Simulation summary

r²SCAN+rVV10 gives the CoAl (110)/Sc2O3 (110) interface (remark: this method failed a lab check: a work of adhesion's change between two substrates) an interfacial cleavage energy of 1.23 J/m2, a work of adhesion (capped at twice the metal surface energy) of 1.23 J/m2 and a wetting angle θ of 123 °.
r²SCAN+rVV10 gives GaSb (110) [F-43m] on MoTe2 (0001) [P63/mmc] a work of separation (WoS) of 0.236 J/m2, a shortest nearest-neighbor distance across the interface of 3.74 Å and a potential step due to the interface dipole of -0.0136 eV.
r²SCAN+rVV10 predicts that Sb(0001) on LaOBr(001) (matlockite structure) (remark: this method failed a lab check: a work of adhesion's change between two substrates) has an interfacial cleavage energy of 0.190 J/m2.
r²SCAN+rVV10 predicts that Ni (100) [Fm-3m] on GaP (100) [F-43m] (remark: this method failed a lab check: work of separation) has a work of separation (WoS) of 3.73 J/m2.
r²SCAN+rVV10 predicts that Ta3Al2C (100) [P4132] on Nb3Ge (100) [Pm-3n] has a work of separation (WoS) of 4.87 J/m2, a shortest nearest-neighbor distance across the interface of 2.17 Å and a contact potential difference (CPD) of 0.419 eV.
r²SCAN+rVV10 predicts that NiSi3P4 (100) [I-42m] on CsAuCl3 (001) [I4/mmm] has a work of separation (WoS) of 0.143 J/m2, a shortest nearest-neighbor distance across the interface of 3.24 Å and a potential step due to the interface dipole of 0.448 eV.
r²SCAN+rVV10 gives GaSb (110) [F-43m] on ZrO2 (110) [Fm-3m] a work of separation (WoS) of 0.898 J/m2, a shortest nearest-neighbor distance across the interface of 1.84 Å and a potential step due to the interface dipole of 1.57 eV.
r²SCAN+rVV10 predicts that ZrSe3 (001) [P21/m] on Si (100) [Fd-3m], fit 3 has a work of separation (WoS) of 0.973 J/m2, a shortest nearest-neighbor distance across the interface of 2.34 Å and a potential step due to the interface dipole of 0.445 eV.
r²SCAN+rVV10 predicts that R-3m CdCN2(01-12) on P-3m1 La2O2Se(0001) has a work of separation (WoS) of 0.922 J/m2, a shortest nearest-neighbor distance across the interface of 2.30 Å and a potential step due to the interface dipole of 0.586 eV.
r²SCAN+rVV10 gives Li2Se (110) [Fm-3m] on InP (110) [F-43m] a work of separation (WoS) of 1.15 J/m2, a shortest nearest-neighbor distance across the interface of 2.50 Å and a potential step due to the interface dipole of -0.866 eV.
r²SCAN+rVV10 gives Mo5Ge3 (110) [I4/mcm] on HfO2 (10-1) [P21/c] (remark: this method failed a lab check: work of separation) a work of separation (WoS) of 1.71 J/m2.
r²SCAN+rVV10 predicts that TiN (100) [Fm-3m] on RbYS2 (10-14) [R-3m] (remark: this method failed a lab check: work of separation) has a work of separation (WoS) of 0.716 J/m2.
r²SCAN+rVV10 predicts that Ca3PN (100) [Pm-3m] on CaO (100) [Fm-3m] has a work of separation (WoS) of 0.903 J/m2, a shortest nearest-neighbor distance across the interface of 2.31 Å and a potential step due to the interface dipole of 0.619 eV.
r²SCAN+rVV10 predicts that F-43m BN(110) on R-3m CaGa2As2(10-14) has a work of separation (WoS) of 0.475 J/m2, a shortest nearest-neighbor distance across the interface of 2.44 Å and a potential step due to the interface dipole of 0.426 eV.
r²SCAN+rVV10 gives ZrO2 (110) [Fm-3m] on HfZrO4 (001) [P-1] [baddeleyite (001)] a work of separation (WoS) of 2.03 J/m2, a shortest nearest-neighbor distance across the interface of 1.94 Å and a potential step due to the interface dipole of -1.34 eV.
r²SCAN+rVV10 gives BaTiO3 (100) [P4mm] on MgAl2Se4 (0001) [R-3m] a work of separation (WoS) of 0.314 J/m2, a shortest nearest-neighbor distance across the interface of 3.13 Å and a potential step due to the interface dipole of 0.309 eV.
r²SCAN+rVV10 predicts that YIr2 (110) [Fd-3m] on Ga2AsP (112) [P-4m2] [zincblende (110)] (remark: this method failed a lab check: work of separation) has a work of separation (WoS) of 2.83 J/m2.
r²SCAN+rVV10 predicts that the Au (111)/TeO2 (100) interface (remark: this method failed a lab check: a work of adhesion's change between two substrates) has an interfacial cleavage energy of 0.360 J/m2, a work of adhesion (capped at twice the metal surface energy) of 0.362 J/m2 and a wetting angle θ of 135 °.
r²SCAN+rVV10 gives Ca (100) [Fm-3m] on K2Te (110) [Fm-3m], fit 3 (remark: this method failed a lab check: work of separation) a work of separation (WoS) of 0.458 J/m2.
r²SCAN+rVV10 gives Pm-3m PrMg(100) on Fdd2 Y3Ge5(011) a work of separation (WoS) of 2.62 J/m2, a shortest nearest-neighbor distance across the interface of 2.96 Å and a contact potential difference (CPD) of -1.83 eV.
r²SCAN+rVV10 gives C2/m TiO(201) on P63/mmc AuSn(10-10) a work of separation (WoS) of 1.97 J/m2, a shortest nearest-neighbor distance across the interface of 2.61 Å and a contact potential difference (CPD) of -1.30 eV.
r²SCAN+rVV10 gives the Sb (0001)/Sc2O3 (110) interface (remark: this method failed a lab check: a work of adhesion's change between two substrates) an interfacial cleavage energy of 0.480 J/m2, a work of adhesion (capped at twice the metal surface energy) of 0.479 J/m2 and a wetting angle θ of 53.5 °.
r²SCAN+rVV10 gives Pm-3m PrB6(111) on P-3m1 Ni2In3(10-10) a work of separation (WoS) of 1.93 J/m2, a shortest nearest-neighbor distance across the interface of 2.01 Å and a contact potential difference (CPD) of -0.373 eV.
r²SCAN+rVV10 predicts that V (100) [Im-3m] on ZrSi2 (021) [Cmcm] has a work of separation (WoS) of 4.02 J/m2, a shortest nearest-neighbor distance across the interface of 2.31 Å and a contact potential difference (CPD) of -1.13 eV.